Computed values

With r2SCAN ΔSCF on r2SCAN+rVV10 geometries, we obtain for a surface Ru atom (bonded to 6 Al and 4 Ru, and to 2 C of the adsorbate; 0.1 Å above the adsorbate-free surface's top heavy atom; one of 2 alike) beside intact adsorbed Pt(MeCp)Me3 on bare RuAl(110) (coverage 1.00 per nm²) (remark: its lab check passed, but had no case like this; partly dissociated, with a bond stretched by over 18%; its calibration, in a metal, may not carry over; at best metastable, as a reacted form is lower) a Ru 3d5/2 core-level binding energy (CLBE, Fermi-level reference, aligned to one measured peak) of 278.86 eV.

With RPBE ΔSCF on r2SCAN+rVV10 geometries, we obtain for a surface Ru atom (bonded to 9 Ru, and to O of the adsorbate; 1.2 Å below the adsorbate-free surface's top heavy atom) beside intact adsorbed BuPO3H2 on Ru(0001)-(2×2) with 0.25 ML of O in hcp sites (adsorbed at an areal density of 0.57/nm²) (remark: its lab check passed, but had no case like this) a Ru 3d5/2 core-level binding energy (CLBE, Fermi-level reference, aligned to one measured peak) of 279.82 eV and a ΔEB(Ru 3d5/2) relative to the substrate line of -0.17 eV.

With PBEsol ΔSCF on r2SCAN+rVV10 geometries, we obtain for a Ru atom (bonded to 7 C, and to 3 Pd of the surface) of intact adsorbed Ru(EtCp)2 on clean Pd(111) (adsorbed at an areal density of 0.95/nm²) (remark: its lab check passed, but had no case like this; partly dissociated, with a bond stretched by over 18%; its calibration, in a metal, may not carry over; less sure for a transition metal in a compound) a Ru 3d5/2 core-level binding energy (CLBE, Fermi-level reference, aligned to one measured peak) of 279.77 eV.

With HSE06 ΔSCF on r2SCAN+rVV10 geometries, we obtain for a Ru atom (in a molecule with no bond to the surface; bonded to 10 C) of intact adsorbed (2,4-dimethylpentadienyl)(ethylcyclopentadienyl)ruthenium on hydroxylated α-Al2O3(0001), with 15.3 bridging OH per nm² (coverage 0.73 per nm²) (remark: its lab check passed, but had no case like this; its calibration, in a metal, may not carry over; less sure for a transition metal in a compound) a Ru 3d5/2 BE (vs. E_vac of the adsorbate-free surface, one-point calibration to experiment) of 284.79 eV.